Simulation summary

We ran r2SCAN+rVV10 on the reaction Ge2H6(g) → Ge2H5* + H* (dissociative adsorption) at two neighbouring rebonded atoms at a step's foot (bare Si and bare Si) on clean Si(001)-2×1 with rebonded SB steps (4.73 nm² cell) (remark: the steps were kept buckled, though a level form with spins is lower in some methods) and found that its R(Ge-Si) in the transition-state geometry, new bond is 3.26 Å, its R(H-Si) in the transition-state geometry, new bond is 1.82 Å, its TS bond length of the Ge–H bond that is cleaved is 1.71 Å and its lower bound on the TS imaginary frequency is 86 cm^-1.
We ran r2SCAN+rVV10 on the reaction Ge2H6(g) → GeH3* + GeH3* (dissociative adsorption; GeH3 goes to the Si atom and GeH3 to the Sb atom) at the two atoms of one dimer (bare Si and bare Sb) on H-terminated Si(001)-(2×1) except at the reaction site (2.36 nm² surface cell) (remark: other bonds change too; the surface rearranged as it relaxed) and found that its R(Ge-Si) in the transition-state geometry, new bond is 2.56 Å, its R(Ge-Sb) in the transition-state geometry, new bond is 3.92 Å, its d(Ge–Ge) at the TS (bond cleaved) is 2.55 Å and its lower bound on the TS imaginary frequency is 65 cm^-1.
We ran r2SCAN+rVV10 on the reaction GeH4(g) → GeH3* + H* (dissociative adsorption) at the two atoms of one dimer (bare Si and bare Si) on clean Si(001)-2×1, with one P atom just under the site (2.36 nm² cell) and found that its R(Ge-Si) in the transition-state geometry, new bond is 3.04 Å, its R(H-Si) in the transition-state geometry, new bond is 1.59 Å, its TS bond length of the Ge–H bond that is cleaved is 1.84 Å and its lower bound on the TS imaginary frequency is 265 cm^-1.
We ran r2SCAN+rVV10 on the reaction GeH4(g) → GeH3* + H* (dissociative adsorption) at the two atoms of one dimer (bare Si and bare Si) on clean Si(001)-(2×1) surface with one As substituted just below the reaction site (2.36 nm² surface cell) and found that its R(Ge-Si) in the transition-state geometry, new bond is 2.94 Å, its R(H-Si) in the transition-state geometry, new bond is 1.59 Å, its TS bond length of the Ge–H bond that is cleaved is 1.85 Å and its lower bound on the TS imaginary frequency is 242 cm^-1.
When the reaction Ge-H* + Si2H6 → Ge-SiH3* + SiH4 on (2×1)-reconstructed Si0.5Ge0.5(100) with each dimer atom capped by one H (1.22 nm² supercell) is calculated with r2SCAN+rVV10 (remark: one random arrangement of the alloy), the Ge–Si separation at the saddle point for the bond that forms is 2.55 Å, the Si–H separation at the saddle point for the bond that forms is 1.80 Å, the dTS(Ge–H) of the bond cleaved in the reaction is 1.92 Å and the lower limit of the transition-state imaginary frequency is 683 cm^-1.
When the reaction Ge2H6(g) → GeH3* + GeH3* (dissociative adsorption) at the two atoms of one dimer (bare Si and bare Si) on Si0.25Ge0.75(001)-(2×1) with H background coverage around the reaction site (2.51 nm² surface cell) is calculated with r2SCAN+rVV10 (remark: one random arrangement of the alloy), the TS bond distance Ge-Si, shorter of the two bonds formed in the reaction is 2.75 Å, the distance between Ge and Si at the transition state, the longer of two bonds the reaction forms is 2.96 Å, the d(Ge–Ge) at the TS (bond cleaved) is 2.62 Å and the lower bound on the TS imaginary frequency is 214 cm^-1.